DFT results

MgZnO2 in Pmc21, Cu on Zn's site, an ordered alloy by r2SCAN with HSE06 band edges (remark: such peaks were too low in GaN; this method missed its lab check on levels) -> emission peak if radiative (electron capture at charge +1) 2.01 eV